Ba-doped Sr₄Ti₃O₁₀ (Ruddlesden-Popper phase, 1 Sr replaced per 2 formula units), stress-free, space group Amm2, the ideal Ruddlesden-Popper cell's axes a ≤ b, single domain at 0 K and fixed strain / PBEsol (remark: the same calculation in r2SCAN+rVV10 missed its lab check) / b-axis large-signal dielectric constant κ for a ±1 MV/cm field swing: 181 / b-axis polarization induced by an electric field of 1 MV/cm: 15.94 μC cm⁻² / b-axis energy storage density (ESD) at 1 MV/cm: 4.95 J/cm³
SrZrO₃ (perovskite, 8 f.u.) with Er-for-Zr substitution (×2) and O vacancy (×1), lowest arrangement found, stress-free, space group Pm, pseudocubic axes a ≤ b ≤ c, single domain at 0 K and fixed strain / r2SCAN+rVV10 with PBEsol's Born charges and ε∞ (remark: not checked against measurements; the cell is polar, so this may be a frozen ferroelectric's response) / effective k value along a over ±1 MV/cm: 35.4 / a-axis polarisation induced by a field of 1 MV/cm: 3.04 μC cm⁻² / a-axis stored energy density U at 1 MV/cm: 1.51 J/cm³
BaZrO₃ (perovskite, 8 f.u.) with 1 N-for-O and 1 F-for-O substitutions, lowest arrangement found, stress-free, space group Pmm2, pseudocubic axes a ≤ b ≤ c, single domain at 0 K and fixed strain / PBEsol (remark: not checked against measurements; its symmetry isn't settled) / secant permittivity along c between ±1 MV/cm: 55.8 / field-induced polarization at 1 MV/cm along the c axis: 4.85 μC cm⁻² / dielectric energy density at an applied field of 1 MV/cm in the c direction: 2.41 J/cm³
BaZrO₃ (perovskite, 8 f.u.) with 1 In-for-Zr and 1 Nb-for-Zr substitutions, lowest arrangement found, stress-free, space group P-1, pseudocubic axes a ≤ b ≤ c, single domain at 0 K and fixed strain / r2SCAN+rVV10 with PBEsol's Born charges and ε∞ (remark: not checked against measurements; its symmetry isn't settled) / effective k value along a over ±1 MV/cm: 64.2 / a-axis polarisation induced by a field of 1 MV/cm: 5.60 μC cm⁻² / a-axis stored energy density U at 1 MV/cm: 2.66 J/cm³
SrZrO₃ (perovskite, 8 f.u.) with 1 Zn-for-Zr and 2 Ta-for-Zr substitutions, lowest arrangement found, stress-free, space group P-1, pseudocubic axes a ≤ b ≤ c, single domain at 0 K and fixed strain / r2SCAN+rVV10 with PBEsol's Born charges and ε∞ (remark: not checked against measurements) / b-axis large-signal dielectric constant κ for a ±1 MV/cm field swing: 39.9 / b-axis polarization induced by an electric field of 1 MV/cm: 3.44 μC cm⁻² / b-axis energy storage density (ESD) at 1 MV/cm: 1.73 J/cm³
TiO₂ in the rutile structure with In on 1 of the Ti sites and Cl on 1 of the O sites in 16 formula units, lowest arrangement found, stress-free, space group Cm, the ideal rutile cell's axes a ≤ b, single domain at 0 K and fixed strain / LDA (remark: the same calculation in r2SCAN+rVV10 missed its lab check; the rutile cell can't hold a distortion that may lower it; the cell is polar, so this may be a frozen ferroelectric's response; undoped rutile TiO2 comes out much too soft) / secant permittivity along c between ±1 MV/cm: 244 / field-induced polarization at 1 MV/cm along the c axis: 21.49 μC cm⁻² / dielectric energy density at an applied field of 1 MV/cm in the c direction: 8.92 J/cm³
rock-salt CaO with 2 Mg for Ca in 16 formula units, one quasi-random cell, stress-free, space group Fmmm, pseudocubic axes a ≤ b ≤ c, single domain at 0 K and fixed strain / PBEsol (remark: not checked against measurements) / secant permittivity along c between ±1 MV/cm: 18.1 / field-induced polarization at 1 MV/cm along the c axis: 1.51 μC cm⁻² / dielectric energy density at an applied field of 1 MV/cm in the c direction: 0.76 J/cm³
CaTiO₃ (perovskite, 8 f.u.) with 1 Zn-for-Ti and 2 Ta-for-Ti substitutions, lowest arrangement found, stress-free, space group P1, pseudocubic axes a ≤ b ≤ c, single domain at 0 K and fixed strain / LDA (remark: the same calculation in r2SCAN+rVV10 missed its lab check; the cell is polar, so this may be a frozen ferroelectric's response; r2SCAN+rVV10 overestimates undoped CaTiO3's permittivity) / b-axis large-signal dielectric constant κ for a ±1 MV/cm field swing: 102 / change in b-axis polarization from 0 to 1 MV/cm, for the stiffer sign of the field: 8.92 μC cm⁻² / stored energy density ∫E dP from 0 to 1 MV/cm along b, on the stiffer side of the P–E curve: 3.82 J/cm³ / induced polarization along b at 1 MV/cm for the field polarity with the larger response: 8.95 μC cm⁻² / charged energy density for a b-axis field of 1 MV/cm with the dielectrically softer polarity: 3.60 J/cm³